| crystal | symmetry | theory | remark | bulk-to-shear modulus ratio | speed of sound (longitudinal) [km/s] | transverse acoustic velocity [km/s] | Debye sound velocity vD [km/s] | θ_Debye [K] | theoretical minimum κL [W/(m K)] |
|---|---|---|---|---|---|---|---|---|---|
| Ti3WRh2 | P4/mmm | DFT-r2SCAN | metallic, and in good metals electrons carry most of the heat | 2.92 | 5.51 | 2.67 | 3.00 | 362 | 0.99 |
| Sr2Au6Zn3 | R-3c | DFT-r2SCAN | metallic, and in good metals electrons carry most of the heat | 3.52 | 3.23 | 1.46 | 1.65 | 180 | 0.46 |
| Y7FeCl12 | R-3 | r2SCAN+rVV10 | - | 1.86 | 3.27 | 1.83 | 2.04 | 202 | 0.43 |
| La2HfSe5 | Pnma | DFT-r2SCAN | - | 2.02 | 4.03 | 2.20 | 2.45 | 250 | 0.55 |
| Y2PtAgAl4 | Amm2 | DFT-r2SCAN | metallic, and in good metals electrons carry most of the heat | 1.58 | 5.39 | 3.16 | 3.50 | 390 | 0.91 |
| KNa2BN2 | I4/mmm | DFT-r2SCAN | - | 5.11 | 5.19 | 2.04 | 2.32 | 279 | 0.84 |
| Mg4Ir2B3 | C2/m | DFT-r2SCAN | metallic, and in good metals electrons carry most of the heat | 2.42 | 5.57 | 2.87 | 3.22 | 395 | 1.1 |
| Y6C3SeS2 | C2/m | DFT-r2SCAN | - | 1.39 | 6.45 | 3.91 | 4.32 | 479 | 1.1 |
| Bi2FeF8 | C2/m | r2SCAN+U | - | 2.66 | 3.94 | 1.97 | 2.21 | 270 | 0.73 |
| Zr4AlGe | P4/mcc | DFT-r2SCAN | metallic, and in good metals electrons carry most of the heat | 1.55 | 5.82 | 3.43 | 3.80 | 413 | 0.94 |
| Rb2NaGaSb2 | Ibam | r2SCAN+rVV10 | - | 1.80 | 2.93 | 1.66 | 1.84 | 169 | 0.33 |
| Mg5PdAg2 | Pbam | DFT-r2SCAN | metallic, and in good metals electrons carry most of the heat | 3.21 | 4.27 | 2.00 | 2.26 | 255 | 0.66 |
| VMoCoPt | Pmmm | DFT-r2SCAN | metallic, and in good metals electrons carry most of the heat | 1.87 | 5.77 | 3.22 | 3.59 | 449 | 1.2 |
| NaZnHP2O7 | P-1 | DFT-r2SCAN | - | 1.83 | 5.77 | 3.24 | 3.61 | 487 | 1.4 |
| Ca3SbP | Pnma | r2SCAN+rVV10 | - | 1.89 | 4.95 | 2.76 | 3.07 | 293 | 0.60 |
| Nb7Mo | P4/mmm | DFT-r2SCAN | metallic, and in good metals electrons carry most of the heat | 6.06 | 5.08 | 1.87 | 2.12 | 243 | 0.72 |
| MgCdGe2P4 | I-4 | DFT-r2SCAN | - | 1.96 | 5.68 | 3.13 | 3.48 | 369 | 0.84 |
| NbFe6Al5 | Immm | DFT-r2SCAN | metallic, and in good metals electrons carry most of the heat | 1.29 | 6.06 | 3.74 | 4.12 | 525 | 1.4 |
| La2PtO4 | Cmce | DFT-r2SCAN | - | 4.65 | 4.67 | 1.91 | 2.16 | 260 | 0.77 |
| Ba4Pd3 | I-43d | DFT-r2SCAN | metallic, and in good metals electrons carry most of the heat | 2.35 | 2.62 | 1.37 | 1.53 | 141 | 0.29 |
| K2RaSnTe4 | I-42m | r2SCAN+rVV10 | - | 3.33 | 2.36 | 1.10 | 1.23 | 109 | 0.23 |
| AuPS2 | Cm | r2SCAN+rVV10 | - | 1.72 | 3.40 | 1.94 | 2.16 | 231 | 0.52 |
| KPO2F2 | Pnma | DFT-r2SCAN | - | 2.92 | 3.36 | 1.63 | 1.83 | 219 | 0.60 |
| TiNbCP | P-6m2 | DFT-r2SCAN | metallic, and in good metals electrons carry most of the heat | 1.45 | 8.47 | 5.08 | 5.62 | 711 | 1.9 |